Simulation summary

Task: estimate the r2SCAN result for the (11-21) surface of Nb2Co3Al (P63/mmc).
Answer: surface energy 2.62 J/m2